DFT results

According to r²SCAN with HSE06 band edges, LaCu2 on GaP(001) (remark: this method failed its lab check) has a φBn of 0.75 eV and a φBp of 1.49 eV. At the r²SCAN+rVV10 level, Immm V3B4(001) on Fd-3m ZnCr2O4(100) shows a d_min (film–substrate) of 1.73 angstrom. According to r2SCAN meta-GGA, a crystalline WC electrode on amorphous ZrO2 (remark: a learned potential made the glass; this method failed its lab check) has a metal gate effective work function of 4.172 eV. According to r²SCAN+rVV10, a P4/nmm LaOF(101)/Im-3m Mo(110) junction (remark: this method missed its lab check) has a film-normal component of the film material's bulk static dielectric tensor of 13.5 and a bulk electronic dielectric constant of the film material normal to the interface of 3.42. According to r²SCAN+rVV10 with HSE06 band edges, I-42d AgGaS2(110) on I-42d ZnSiAs2(110), fit 2 (remark: this method missed its lab check) has a ΔEv (AgGaS2 relative to ZnSiAs2) of -0.88 eV and a ΔEc (AgGaS2 relative to ZnSiAs2) of -0.31 eV. According to r²SCAN with HSE06 band edges, YIr2 on top of ZnO(10-10) (remark: this method failed its lab check) has a φBn of -0.40 eV and a φBp of 2.90 eV. According to r²SCAN+rVV10, an Aem2 Bi2TeO5(100)/Pm-3m TlCl(100) junction has a work of separation of 0.26 J/m², a d_min (film–substrate) of 2.89 angstrom and an interface dipole of 0.17 eV. At the r2SCAN meta-GGA level, amorphous SiZnO3 on GaN (remark: a learned potential made the glass) shows a density of the insulating layer of 3.373 g/cc and an electronic dielectric constant of the gate insulator of 2.612. At the HSE06 hybrid DFT level, NiSi2(001) contact to Si(001) with tin substituted for silicon at the interface (1.69 × 10¹⁴ atoms per square centimeter) (remark: an idealized interface; the same calculation in r2SCAN failed its lab check) shows a barrier height for electrons (ΦB,n) of 0.30 eV and a ΦBp of 0.85 eV. According to r²SCAN with HSE06 band edges, a Ni3La electrode on amorphous SiO2 (remark: a learned potential made the glass; doubtful) has a φBp of 5.89 eV. At the r2SCAN meta-GGA level, a crystalline Ta3W electrode on amorphous HfSiO4, interfacial oxygen 2 nm⁻² (remark: a learned potential made the glass) shows a work function of the separated electrode of 4.708 eV and an unrelaxed Wad of 2.272 J/m². According to r²SCAN+rVV10 with HSE06 band edges, P63mc CdS(10-10) on P21/c GeS2(001) has a ΔEv (CdS relative to GeS2) of 0.81 eV and a ΔEc (CdS relative to GeS2) of -0.46 eV. At the r2SCAN meta-GGA level, CuGa2 on top of InAlP2(001) shows an energy per unit interface area of 0.55 J/m². According to r²SCAN+rVV10, a Pnma SrRuO3(010)/P4/nmm LaOF(001) junction (remark: this method failed a lab check: work of separation) has a work of separation of 2.04 J/m². According to r²SCAN+rVV10, a Fm-3m Au(111)/Pbcm PbO(100) junction has a d_min (film–substrate) of 2.91 angstrom and an interface dipole of 1.33 eV. According to r²SCAN with HSE06 band edges, NbC on top of ZnO(000-1) (remark: this method failed its lab check) has a φBn of -0.41 eV and a φBp of 2.91 eV. According to r²SCAN+rVV10 with HSE06 band edges, an Im-3m Fe(100) contact on I-4 ZnGa2Se4(100) (remark: this method failed a lab check: a barrier's change between two metals on one substrate) has a φBn of 1.33 eV and a φBp of 1.10 eV. According to r2SCAN meta-GGA, NbO on top of ZnTe(001) has an energy per unit interface area of -0.46 J/m². According to r²SCAN+rVV10 with HSE06 band edges, F-43m CdSe(110) on P-4m2 InGaSb2(100) [zincblende (110)] (remark: not checked against measurements) has a ΔEv (CdSe relative to InGaSb2) of -1.40 eV and a ΔEc (CdSe relative to InGaSb2) of -0.12 eV. At the r²SCAN+rVV10 with HSE06 band edges level, MoSTe on Mo0.25W0.75Se2 (remark: this method failed a lab check: barrier for holes) shows a ΔEv (Mo0.25W0.75Se2 relative to MoSTe) of -0.520 eV. At the r²SCAN+rVV10 level, a Ni(111)/MnP-type NiGe(210) stack (remark: this method failed its lab check) shows a work of separation of 3.02 J/m², an adhesion work (no more than twice the surface energy of the metal) of 3.02 J/m² and a θc of 77 deg. According to r²SCAN+rVV10, a Pt(111)/SnO2-terminated cubic perovskite-type BaSnO3(001) stack has an interlayer distance at the interface of 2.15 angstrom. At the r²SCAN+rVV10 level, a Cu(001)/lithiophosphate-type Li3PO4(110) stack (remark: this method failed a lab check: a work of adhesion's change between two substrates) shows a work of separation of 0.55 J/m², an adhesion work (no more than twice the surface energy of the metal) of 0.55 J/m² and a θc of 137 deg. At the r2SCAN meta-GGA level, LaGa2 on top of β-Ga2O3(-201) shows an energy per unit interface area of -1.37 J/m². According to r²SCAN+rVV10, monolayer MoS2 on Sn(101) has a work per unit area to rigidly separate the interface of 0.405 J/m², an equilibrium interlayer distance deq of 3.134 angstrom, a work function Φ of the contact of 4.128 eV and a VL shift on addition of the two-dimensional layer of 0.455 eV. According to r²SCAN+rVV10, Pb(001) on VB(111) (CrB structure) has a work of separation of 1.70 J/m², an adhesion work (no more than twice the surface energy of the metal) of 0.93 J/m², a θc of 0 deg and an interlayer distance at the interface of 2.13 angstrom. According to r²SCAN+rVV10 with HSE06 band edges, 4H SiC(11-20) on Pnma BeAl2O4(101) has a ΔEv (SiC relative to BeAl2O4) of 1.81 eV and a ΔEc (SiC relative to BeAl2O4) of -3.45 eV. According to r2SCAN meta-GGA, LaPt2 on Ge(111) has an energy per unit interface area of 0.12 J/m². According to r²SCAN+rVV10 with HSE06 band edges, I-42d CuInTe2(110) on F-43m ZnTe(110) (remark: this method missed its lab check) has a ΔEc (CuInTe2 relative to ZnTe) of -0.81 eV. According to r²SCAN+rVV10 with HSE06 band edges, a P4/mmm TiAl(110) contact on R-3m Ba3Nb2O8(01-12) (remark: this method failed a lab check: a barrier's change between two metals on one substrate) has a φBn of 1.70 eV and a φBp of 4.49 eV. According to r²SCAN+rVV10, a P6/mmm BaAg5(0001)/Fd-3m CoCr2O4(111) junction has a d_min (film–substrate) of 2.43 angstrom and an interface dipole of -1.80 eV. At the r²SCAN with HSE06 band edges level, Hf3Si2 on top of InAlAs2(110) (remark: this method failed a lab check: a barrier's change between two contacts on one III–V crystal; this method failed a lab check: a barrier's change between two nitrides or other such compounds on Si or Ge) shows a φBn of 0.78 eV and a φBp of 0.58 eV.